{"compound": "Cu2S (copper(I) sulfide)", "space_group": "Pn-3m", "method": "DFT (r2SCAN)", "formation energy from the elements [eV per atom]": -0.12, "experiment": "Cu2S (orthorhombic): formation enthalpy -79.5 kJ/mol (298 K)"}
{"compound": "F6MgMn", "space_group": "R-3", "method": "r2SCAN+U", "modulus of rigidity [GPa]": 38.1, "Young's modulus E [GPa]": 82.1, "Poisson's ratio (μ)": 0.08, "ρ_calc [g/cm^3]": 3.43, "bulk modulus [GPa]": 27.7, "universal anisotropy": 2.7, "experiment": "density 3.39 g/cm³ (LiSbF6 type, X-ray density)"}